compound & system & theory & remark & vertical ionization energy from occupied level 7 (counted from the HOMO, degenerate levels as one) [eV] & vertical ionization energy from occupied level 8 (counted from the HOMO, degenerate levels as one) [eV] & vertical ionization energy from occupied level 9 (counted from the HOMO, degenerate levels as one) [eV] & vertical ionization energy from occupied level 10 (counted from the HOMO, degenerate levels as one) [eV] & vertical ionization energy from occupied level 11 (counted from the HOMO, degenerate levels as one) [eV] & vertical ionization energy from occupied level 12 (counted from the HOMO, degenerate levels as one) [eV] \\
\hline
gaseous Ir(CO)(PMe3) & name: carbonyl(trimethylphosphine)iridium & G0W0@ωB97X-D3(BJ)//ωB97X-D3(BJ) & not checked against measurements & 10.4 & 12.5 & 14.3 & 14.7 & 14.8 & 15.1 \\
gaseous MeOCH2CH2OMe & name: 1,2-dimethoxyethane & G0W0@ωB97X-D3(BJ)//ωB97X-D3(BJ) & - & 14.8 & 15.2 & 15.7 & 16.0 & 16.4 & 17.0 \\
gaseous TaCl4(OAc) & name: (acetato)tetrachlorotantalum & G0W0@ωB97X-D3(BJ)//ωB97X-D3(BJ) & not checked against measurements & 12.5 & 13.1 & 13.1 & 13.2 & 13.8 & 14.0 \\
gaseous SF4Br & name: bromotetrafluorosulfur & G0W0@ωB97X-D3(BJ)//ωB97X-D3(BJ) & not checked against measurements; a species has a lower, rearranged form & 16.7 & 16.8 & 17.1 & 17.4 & 18.2 & 18.8 \\